DFT results

clean surface of amorphous Al2O3, reaction Al(CF3COO)2* + CF3COOH(g) → Al(CF3COO)3* + H* (on O) at a top Al atom (originally bonded to 3 O), 1.11 nm² supercell / rev-vdW-DF2//r²SCAN+rVV10 (remark: not checked against measurements; crowded by its periodic images; one patch of a glass that a learned potential made) / reaction energy of the ligand uptake step: -1.51 eV
AlF3 in the amorphous phase, reaction AlH2* + F* + H2(g) → AlH3* + HF(g) at a top Al atom (originally bonded to 5 F), 1.39 nm² supercell / HSE06-D3(BJ)//r²SCAN+rVV10 (remark: not checked against measurements; a state may be metastable; one site of one small amorphous model) / reaction energy of the ligand uptake step: 2.09 eV
bare m-HfO2(-111) surface, reaction Hf* + Htfac(g) → Hf(tfac)* + H* (on O) (tfac = trifluoroacetylacetonate) at a top Hf atom (originally bonded to 6 O), 1.31 nm² supercell / RPBE//r²SCAN+rVV10 (remark: not checked against measurements) / reaction energy of the ligand uptake step: -0.81 eV
fivefold-coordinated site on GaF3(01-12), reaction Ga* + TMEDA(g) → Ga(TMEDA)* (TMEDA = tetramethylethylenediamine) at a top Ga atom (originally bonded to 5 F), 2.01 nm² supercell / HSE06-D3(BJ)//r²SCAN+rVV10 (remark: not checked against measurements) / reaction energy of the ligand uptake step: -2.89 eV